Computed values

Calculations on BeNi11Ge4 [No. 141] with r²SCAN yield a blueshift of the highest-frequency Raman-active mode under 1% linear compression of 24.1 cm⁻¹.